the RPA on a reaction (on r²SCAN's orbitals) gives AlSiSe [R-3m] (reaction: release_Se) a ΔE (RPA) for Se(s) loss of 1.95 eV per Se atom. the RPA on a reaction (on r²SCAN's orbitals, with some energies from r²SCAN+rVV10) predicts that NaIn3Al4Se8 [P1] (reaction: release_Se) (remark: with the correction of another form of a product) has a ΔE (RPA) for Se(s) loss of 1.65 eV per Se atom. the RPA on a reaction (on r²SCAN's orbitals) predicts that AlGeSe [R-3m] (reaction: release_Se) has a ΔE (RPA) for Se(s) loss of 1.96 eV per Se atom.